DFT results

crystal; system; theory; remark; log10 of the net rate per site in s⁻¹ at 150 °C, for this reaction in the absence of competing ones; log10 of the net rate per site in s⁻¹ at 250 °C, for this reaction in the absence of competing ones; log10 of the net rate per site in s⁻¹ at 350 °C, for this reaction in the absence of competing ones
fluorine-functionalized amorphous HfO2 at a coverage of 6.7 F/nm²; "reaction F* + HfCl4 → Cl* + HfFCl3 at a full inhibitor layer of aniline (bound by aniline → aniline*; 3.3 per nm²), less one molecule per cell,, 1.19 nm² supercell, gas pressure 10 Pa"; transition-state theory on ωB97M-V//r²SCAN+rVV10; "not checked against measurements; one patch of a glass that a learned potential made; the slab has a lower form; with estimated vibrations"; 4.2; 4.1; 4.1